ωB97X-D3(BJ) gives gaseous SiF2Cl⁻ (singlet, anion of: chlorodifluorosilyl radical) a harmonic wavenumber (mode 1 of 6 in ascending order) of 199 cm-1, a harmonic wavenumber (mode 2 of 6 in ascending order) of 230 cm-1, a harmonic wavenumber (mode 3 of 6 in ascending order) of 334 cm-1, a harmonic wavenumber (mode 4 of 6 in ascending order) of 395 cm-1, a harmonic wavenumber (mode 5 of 6 in ascending order) of 721 cm-1 and a harmonic wavenumber (mode 6 of 6 in ascending order) of 734 cm-1.
B3LYP-D4/C-PCM gives the first transition state in the aqueous cleavage of the B-O bond of B(OH)2-OSi(OH)3 (a cluster model of borosilicate glass) by water (helped by acetic acid) (3 further explicit waters, etchant at 1 mol/L, associative path; at this point: B-O forms) a B-O distance (bond to the leaving group) of 1.414 Å, a magnitude of the imaginary frequency of 210 cm-1, a B-O distance (forming bond) of 1.997 Å and an angle between the forming bond and the bond to the leaving group of 101 degrees.
r2SCAN predicts that interstitial O in non-crystalline InGaZnO4 (at a site where it rests at charge 0 as a peroxide ion, with O bonded to Ga at 1.96 Å, Zn at 2.07 Å, In at 2.38 Å, and O bonded to Ga at 2.05 Å, Ga at 2.12 Å, In at 2.38 Å, Fermi level at the conduction band minimum, against ½O2) (remark: a learned potential made the glass; not checked against measurements, and a related check on crystals missed; a single hole may be bound too weakly; one site in one model; includes a lasting rearrangement of the glass) has a formation energy (charge -1) of -0.26 eV.
r2SCAN on r2SCAN+rVV10 geometries gives a C atom (in C13H17HfO; bonded to 3 H and C; one of 2 alike) of the adsorbed product of the step O-H* + Hf(MeCp)2Me(OMe) → O-Hf(MeCp)2(OMe)* + CH4 on low-cristobalite SiO2 (101) facet terminated by single silanols at 4.9/nm² (coverage 0.61 per nm²) (remark: the product may have lower forms) a Bader charge of C (ground state) of -0.03 e, a Bader charge of C (with the core hole, counting its charge) of -1.13 e, an adsorbate's gain of Bader electrons with the core hole (which overstates the charge transfer) of 0.06 and a range of the initial-state C 1s shifts over the like atoms (highest less lowest) of 0.25 eV.
r2SCAN+rVV10 predicts that the 180° domain wall on (100) in polar orthorhombic (Pca21) HfO2 (with the tetragonal pattern kept and the polar layers shifted by half a cell, strained across the polar axis by -3% along a and 0% along b) (remark: not checked against measurements; the cell's two walls differ) has a wall energy of 541.1 mJ/m², a barrier for the whole wall to move one step (with oxygen staying in its cation tetrahedron) of 10.6 mJ/m² and a field that removes the barrier for the whole wall to move at 0 K (with oxygen staying in its cation tetrahedron) of 1.5 MV/cm.
optB88-vdW//rev-vdW-DF2 gives Ta(NH2)Cl2* → TaCl2* + NH2* on the N-terminated ε-TaN(10-11) surface (remark: the same calculation in rev-vdW-DF2 missed its lab check) an activation barrier from the adsorbed reactant of 0.67 eV.
r2SCAN gives wurtzite AlN with Mg on 4.17% of the cation sites and Si on 4.17% of the cation sites (stress-free, one quasi-random Al44Mg2Si2N48 cell) a static permittivity perpendicular to c (at fixed strain) of 7.83 and a static permittivity along c (at fixed strain) of 9.21.
r2SCAN with HSE06 band edges predicts that a carbon interstitial in zircon-type hafnium orthosilicate (remark: a lower state may be missing; an unsure finite-size correction; the host's gap may be too narrow) has a transition level above valence band (+4/+2) of 2.96 eV and a transition level below conduction band (+4/+2) of 4.28 eV.
HSE06 predicts that fluorine substituting for oxygen in amorphous In2O3 (remark: a learned potential made the glass; not checked against measurements; some sites trap no further electrons; some of its traps are shallow in r2SCAN, and may ionise in a larger cell) has a standard deviation over sites of the transition level (+1/-1) of 0.42 eV.
RPBE ΔSCF on r2SCAN+rVV10 geometries gives a surface W atom (bonded to 10 W, and to 2 C of the adsorbate; level with the adsorbate-free surface's top heavy atom) beside intact adsorbed hexafluoroacetylacetone (enol) on bare W(110) (coverage 0.88 per nm²) (remark: its lab check passed, but had no case like this) a core-level W 4f7/2 binding energy (from the Fermi level, calibrated to one measured line) of 31.01 eV and a core-level W 4f7/2 binding-energy shift (relative to the substrate's own line) of -0.38 eV.
PBE0-D3(BJ)//ωB97X-D3(BJ) gives the gas-phase oxidative addition CuCl + SiH2Cl2 → CuH(SiHCl2)Cl (remark: the same calculation in ωB97M-V missed its lab check on transition metals' reaction enthalpies; a species has a lower, rearranged form; the path may end in a higher isomer of the product; a species is a high-lying triplet, not what would really form) a reaction enthalpy at 298 K of 173.0 kJ/mol.
ωB97X-D3(BJ) predicts that gaseous Au(OH) (name: hydroxogold) has a harmonic wavenumber (mode 1 of 3 in ascending order) of 569 cm-1, a harmonic wavenumber (mode 2 of 3 in ascending order) of 951 cm-1 and a harmonic wavenumber (mode 3 of 3 in ascending order) of 3847 cm-1.
optB88-vdW//rev-vdW-DF2 predicts that SiICH2CHCH2* decomposition to CH2CHCH2* + SiI* on an Si-terminated PtSi(011) slab with axes labelled so that b < a < c (remark: the same calculation in rev-vdW-DF2 missed its lab check) has an activation barrier from the adsorbed reactant of 0.57 eV.
optB88-vdW//rev-vdW-DF2 predicts that the fragmentation of Ru(10-15)-bound BN(C(CH3)(NCH3))(CH3) into adsorbed atomic boron and adsorbed N,N'-dimethylacetamidinate (Me-amd) (Me-amd: N,N'-dimethylacetamidinate) (remark: the same calculation in rev-vdW-DF2 missed its lab check) has an activation barrier from the adsorbed reactant of 0.91 eV.
B3LYP-D4/C-PCM gives the fifth transition state in the aqueous cleavage of the Si-N bond of Si(NH2)2F-NHSiH3 (a cluster model of silicon nitride) by H3PO4 with H3O⁺ (3 further explicit waters, etchant at 1 mol/L, its parts already together, associative path; at this point: H transfer) a Si-N distance (bond to the leaving group) of 1.936 Å and a magnitude of the imaginary frequency of 709 cm-1.
r2SCAN+rVV10 gives the reaction O-H* + Ru(cymene)(chd) → O-Ru(cymene)(chd·H)* (Ru(cymene)(chd) = (1,3-cyclohexadiene)(p-cymene)ruthenium) on β-Si3N4(0001) slab carrying 6.0 OH and 6.0 NH surface groups per nm² (1.50 nm² cell) (remark: this method missed its lab check on barriers; a lower path may exist; the slab has a lower form) an activation barrier (from the adsorbed state) of 1.56 eV and a transition-state energy (relative to the separated reactants) of 0.68 eV.